[r2SCAN+rVV10] Ni ad-cluster of 5 atoms on W(110), no chemical reaction with the support (remark: this method missed its lab check): energy of the heaped or upright form less the flat-lying form = 1.27 eV